DFT results

When tetragonal AlTiTa (space group P4/nmm, tetragonal) is calculated with TPSS (remark: doubtful: it includes the strain energy of another functional's geometry), the formation energy per atom is -0.12 eV/atom.

When monoclinic HfTaVSi6 (space group P2, monoclinic) is calculated with WC, the formation energy per atom is -0.54 eV/atom.

When monoclinic HgCd3SSe3 (space group Cm, monoclinic) is calculated with DFT (r2SCAN), the formation energy per atom is -0.64 eV/atom.

We ran SCAN+rVV10 on Cs2CuCl (space group Cmcm) (remark: doubtful: it includes the strain energy of another functional's geometry) and found that its formation energy per atom is -0.95 eV/atom.